Simulation summary

crystal & symmetry & case & method & remark & result \\
\hline
Pt(CH3)(CO)* dissociation into Pt(CH3)* and CO* on Pt(111) & - & - & RPBE//rev-vdW-DF2 & this method puts whole depositions too far uphill & ΔE_rxn (species adsorbed separately) 0.02 eV \\
amorphous SiO2 surface bearing 4.1 OH groups per nm² & - & reaction O-[C5H13O2Si]* + Mo(NtBu)2(NMe2)2 → O-Mo(NtBu)2(NMe2)* + [C5H13O2Si]NMe2 (Mo(NtBu)2(NMe2)2 = bis(tert-butylimido)bis(dimethylamido)molybdenum) at a full inhibitor layer of trimethoxy(propyl)silane (bound by Si(nPr)(OMe)3 + H* → SiC5H13O2* + CH4O; 2.8 per nm²), in-plane cell area 1.45 nm², pressure of the gas 10 Pa & transition-state theory on rev-vdW-DF2//r2SCAN+rVV10 & not checked against measurements; from a constrained structure, not a true saddle; one patch of a glass that a learned potential made; the slab has a lower form; with estimated vibrations & activation energy for reaction out of the adsorbed state from the Arrhenius equation at 250 °C 5.05 eV; log10 of the rate constant from the adsorbed state in s⁻¹ at 250 °C -40.8; base-10 logarithm of the reactive sticking coefficient, 250 °C -54.9 \\
the reaction SiHOC(CH3)(CHC(CH3)(O))* → acac* + SiH* on Si-terminated MnP-type RhSi(011) (axes b < a < c) & - & acac: acetylacetonate & rev-vdW-DF2 & this method missed its lab check & intrinsic activation energy of the surface step, from the adsorbed reactant 1.43 eV \\
baddeleyite-type HfO2 & - & point defect W_Hf, +1 charge state, S = 1/2, symmetry close to C1 & HSE06 & - & spin population summed over all Hf atoms 0.03 electrons; spin population summed over all O atoms 0.20 electrons; spin population summed over all W atoms 0.76 electrons \\
cubic intermetallic RhAl & Pm-3m, cubic & suspended (111)-oriented film, 1.8 nm in thickness,, 21 atomic planes, both outermost planes Al, [10-1] transport at 300 K, from projections onto atom-centered spheres & r²SCAN & - & fraction of the ballistic conductance carried by layer 1 from the top (Al) 3.1 %; fraction of the ballistic conductance carried by layer 2 from the top (Rh) 12.8 %; fraction of the ballistic conductance carried by layer 3 from the top (Al) 1.5 %; fraction of the ballistic conductance carried by layer 4 from the top (Rh) 7.6 %; fraction of the ballistic conductance carried by layer 5 from the top (Al) 0.7 %; fraction of the ballistic conductance carried by layer 6 from the top (Rh) 8.0 % \\
bare, unpassivated amorphous InGaZnO4 & - & surface Ga atom (bonded to 4 O, and to O of the adsorbate; 2.2 Å below the adsorbate-free surface's top heavy atom) beside intact adsorbed MoO2Cl2, adsorption density 0.86 nm⁻² & r2SCAN on r2SCAN+rVV10 geometries & one small patch, and a learned potential made the glass; partly dissociated, with a bond stretched by over 18%; at best metastable, as a reacted form is lower & initial-state Bader charge of Ga (no core hole) 1.94 e; net Bader charge of the core-ionized gallium atom, core-hole charge included 2.33 e \\
4H-SiC & P6_3mc, hexagonal & point defect Ta_Si, lattice site of multiplicity 2 and Wyckoff letter a, bonded to 4 C, bond lengths averaging 1.88 Å & DD-RSH-CAM & - & closest tantalum–carbon distance, charge state +1 2.01 Å; Ta displacement from the ideal lattice site, charge state +1 0.05 Å; closest tantalum–carbon distance, charge state 0 2.03 Å; Ta displacement from the ideal lattice site, charge state 0 0.17 Å; closest tantalum–carbon distance, charge state -1 2.06 Å; Ta displacement from the ideal lattice site, charge state -1 0.29 Å \\
amorphous Al2O3 surface bearing 7.2 OH groups per nm² & - & reaction MeSH → SMe* + H* (by S-H scission; MeSH = methanethiol), simulation cell cross-section 1.11 nm² & r2SCAN+rVV10 & one patch of a glass that a learned potential made; the slab has a lower form & final-state (FS) bond length of the new H–O bond 0.98 Å; final-state (FS) bond length of the new S–Al bond 2.23 Å \\
the reaction chain-C6* → 2 CCC* on Al-terminated θ-CuAl2(001) & - & chain-C6: a chain of bare carbon atoms & rev-vdW-DF2 & this method missed its lab check; a much lower path may exist & intrinsic activation energy of the surface step, from the adsorbed reactant 1.63 eV \\
aqueous cleavage of the Si-O bond of SiF2-O in the ring SiF2O(SiH2O)4 (a cluster model of SiO2) by acid hydrolysis with H3O⁺ & - & associative pathway, 3 additional explicit waters, etchant concentration 1 mol/L & ωB97M-V/SMD//B3LYP-D4 & this method missed its lab check; probably too high, as the hydronium must stay beside the bond & Gibbs energy of activation at 25 °C taken as the largest increase from the reactants or any preceding minimum 77.9 kJ/mol; log10 of the reaction rate per bond in 1/s from the Eyring equation at 25 °C with 1 M etchant -0.9; log_10 of the per-bond second-order Eyring rate constant (M⁻¹ s⁻¹) at 25 °C in the dilute limit -0.9 \\
I substituting for one Ti atom at a depth of 4.0 Å in Al-terminated Al3Ti(110) & - & off-site relaxation of I & r2SCAN+rVV10 on rescaled rev-vdW-DF2 geometries & the same calculation in rev-vdW-DF2 missed its lab check on pure metals; a host atom moved far off its site & substitution energy of I for Ti (I referenced to gas-phase HI minus ½ H2, Ti to solid Ti) 3.98 eV \\
HF/diamond(100)-2×1 (bare, symmetric dimers) & - & molecular adsorbate, areal density 0.99 nm⁻² & RPA@PBEsol//r2SCAN+rVV10 & not checked against measurements & adsorption energy (negative if bound) -0.06 eV \\
In-Ga-Zn oxide (amorphous, 3:1:1 metal atomic ratio) & - & interstitial H (charge 0; as H on metal; nearest metals In at 1.9 Å, Ga at 2.0 Å, Zn at 2.4 Å, In at 3.5 Å and Zn at 3.6 Å) & LAK on r2SCAN geometries & not checked against measurements; a learned potential made the glass; the structure isn't a minimum in HSE06; this form is never the stable one in HSE06 & overall ESR hyperfine broadening from In, Ga and H nuclei (standard deviation σ) 28.4 mT; residual In, Ga and H hyperfine-induced ESR width without the dominant nucleus (SD of the full spectrum about its centre) 13.3 mT; PR_spin (fraction of cell, ≈170 atoms) 0.026 \\
SiH2N(C(CH3)(NCH(CH3)2))(CH(CH3)2) on Si-terminated CoSi2(111) & - & - & rev-vdW-DF2 & - & longest Si-H bond length in the adsorbate 1.51 Å \\
diamond cubic Si & - & point defect Ge_i, N↑ − N↓ equivalent to 1 μB at q = +1 and 0 μB at q = 0, higher-lying local minimum at q = 0 & DD-r2SCAN & one charge is never the lowest (negative U); one vibration describes it poorly; from an extrapolated curve; such values missed their lab check & electron–phonon coupling strength (Huang–Rhys factor) in charge state 0, from the geometry of charge state +1 27 \\
bare (10-10) face of AlN & - & Ga atom (in CH3Ga; bonded to C, and to 2 N and Al of the surface) of reacted GaMe3 (split into CH3Ga (on Al and N) and 2 × CH3 (on Al)), adsorption density 1.08 nm⁻² & HSE06 ΔSCF on r2SCAN+rVV10 geometries & not checked against measurements; other products may be lower & chemical shift of the Ga 2p3/2 binding energy referenced to Ga bonded to 3 C in trimethylgallium (TMG) vapor -0.13 eV \\
C2H4 on clean Mo(110) & - & coverage 0.89 per nm², reacted: split into C2H2 (on Mo) and 2 × H (on Mo), 2 C-H bonds opened & RPBE & the same calculation in r2SCAN+rVV10 missed its lab check; other products may be lower & E_ads for reactive adsorption from the gas phase (negative if exothermic) -2.07 eV \\
Cu(110) + 5.6 N/nm² (adsorbed on the bare surface) & - & 0.72 nm^2 surface supercell & r2SCAN+rVV10 & a rebuilt layer, which a real surface needn't reach; from a provisional projection & mean ICOHP of the intact Cu–Cu back bonds before modification, for surface Cu bonded to 1 N of the added atoms -0.87 eV; mean ICOHP of the intact Cu–Cu back bonds after modification, for surface Cu bonded to 1 added N -0.73 eV \\
the gas-phase dissociation Mo(PF3)2 → Mo(PF3) + PF3 & - & - & r2SCAN-D4//ωB97X-D3(BJ) & not checked against measurements; a ground state's spin is unsure & bond dissociation energy (BDE) at 0 K 1.64 eV \\
the gas-phase dissociative electron attachment e⁻ + WCl5(NH2) → WCl5 + NH2⁻ & - & - & B2GP-PLYP-D3(BJ)//ωB97X-D3(BJ) & not checked against measurements & 0 K thermochemical threshold energy 1.82 eV \\
CsCl-type NiAl Σ9 (221)[1-10] symmetric tilt grain boundary with interstitial B & - & 4.06 solute atoms/nm² & PBEsol + Landauer transport & the same calculation in r2SCAN missed its lab check on pure metals' clean boundaries; a lower structure may exist; the solute changed the boundary's structure; may not be converged & increase in resistance-area product over the clean boundary 0.3 fΩ m²; specific resistance (resistance × area) 1.36 fΩ m²; average reflection probability R 59.2 %; Landauer conductance per unit cross-sectional area 0.4338 ×10¹⁵ S/m² \\
acid–base equilibrium [Ga(C2H4NO2)(H2O)4]²⁺ ⇌ H⁺ + [Ga(C2H4NO2)(OH)(H2O)3]⁺ in aqueous medium & - & ligand, in any protonation state: glycinate & PBE0-D3(BJ)/SMD//B3LYP-D4 with 12 explicit outer waters & the same calculation in ωB97M-V/SMD missed its lab check; the method's mean absolute error on like measurements is 2.2 log units & −log Ka at 25 °C 0.5 \\
H-passivated Si(001)-2×1, except at the reaction site, with a single subsurface Sb atom just below that site & - & reaction Ge2H6(g) → GeH3* + GeH3* (dissociative adsorption) at the two atoms of one dimer (bare Si and bare Si), periodic surface cell, 2.36 nm² & r2SCAN+rVV10 & this method missed its lab check on barriers & energy barrier measured from the adsorbed state 0.62 eV; transition-state energy relative to the separated reactants 0.21 eV; activation energy for the back reaction 1.91 eV; energetic span of the reaction path (largest rise from any state to a later one) 0.62 eV \\
benzotriazole adsorbed on W(110), with half a layer of O in threefold hollows (2×1) & - & molecular adsorbate, areal density 0.88 nm⁻² & r2SCAN+rVV10 & - & deformation energy of the substrate 0.27 eV; E(adsorbate in adsorbed geometry) − E(relaxed free adsorbate) 0.29 eV; interaction energy of the strained adsorbate and surface in the distortion/interaction analysis -2.86 eV; non-local dispersion part of the adsorption energy -0.63 eV \\
reaction CNH* → NH* + C* on N-terminated ε-TaN(10-11) & - & - & harmonic transition-state theory on r2SCAN+rVV10//rev-vdW-DF2 & the same calculation in rev-vdW-DF2 missed its lab check on barriers & log10 k_fwd (s⁻¹) at 200 °C -1.7; log10 k_fwd (s⁻¹) at 300 °C 0.9; log10 k_fwd (s⁻¹) at 400 °C 2.8; log10(k_rev/s⁻¹) at 300 °C, per site at unit coverages -4.3 \\
isolated C⁰–Xe⁰ atom pair & - & lowest state found, referenced to the free atoms & scalar-relativistic Hartree-Fock & not checked against measurements & interaction energy at a separation of 1.6 Å 6.517 eV; interaction energy at a separation of 1.8 Å 3.254 eV; interaction energy at a separation of 2 Å 1.775 eV; interaction energy at a separation of 2.2 Å 1.016 eV; interaction energy at a separation of 2.4 Å 0.588 eV \\
Cu2O & Pn-3m & Mn on Cu's site & DD-RSH-CAM & this charge state isn't settled & closest manganese–oxygen distance, charge state +2 1.91 Å; Mn displacement from the ideal lattice site, charge state +2 0.02 Å; closest manganese–oxygen distance, charge state +1 1.91 Å; Mn displacement from the ideal lattice site, charge state +1 0.00 Å; closest manganese–oxygen distance, charge state 0 1.92 Å; Mn displacement from the ideal lattice site, charge state 0 0.00 Å \\
polar orthorhombic (Pca21) Hf0.5Zr0.5O2 with Sc on 6.25% of the cation sites and compensating vacancies on 1.56% of the O sites & - & (111) film at -2% biaxial strain, one quasi-random Hf15Zr15Sc2O63 cell, uniform polarization reversal with the polar and spacer layers swapping roles & PBEsol & not checked against measurements & polarisation switching barrier 48.1 meV per formula unit; ΔE(reversed − initial), same dopant site occupancy 18.7 meV per formula unit; spontaneous polarization Ps (half the switched charge along c) 55.0 μC/cm² \\
monoclinic ZrO2 (P21/c) with uncompensated O vacancies on 1.56% of O sites & - & fully relaxed Zr32O63 supercell & r2SCAN+rVV10 & - & average Born effective charge of Zr 5.26 e; average Born effective charge of O -2.67 e \\
gas-phase ion-pair formation e⁻ + Ir(PMe3) → Ir⁻ + PMe3⁺ + e⁻ & - & - & B2GP-PLYP-D3(BJ)//ωB97X-D3(BJ) & not checked against measurements & 0 K thermochemical threshold energy 9.20 eV \\
single gallium solute atom on a substitutional site 2.1 Å below the (0001) surface of ruthenium & - & - & BEEF-vdW on rescaled rev-vdW-DF2 geometries & the same calculation in rev-vdW-DF2 missed its lab check on pure metals & reaction energy of Ga-for-Ru substitution by GaH3 gas, with 3/2 H2(g) and solid Ru as by-products -1.54 eV; solute segregation energy (zero at the corresponding site 4.2 Å deep, negative where this site is more stable) -0.11 eV \\
monoclinic intermetallic AuAl & P2_1/m, monoclinic & Au randomly substituted for Al, c = 6.0/100 per lattice site, or 12% relative to Al sites only, static ions, directional average & r2SCAN + Kubo-Greenwood on PBEsol geometries & not checked against measurements; the perfect host distorts too; a cell changed shape, which a film might not allow & electrical resistivity in the T → 0 limit 27.4 μΩ cm; specific residual resistivity of the defects ρ0/c 4.6 μΩ cm per % of sites \\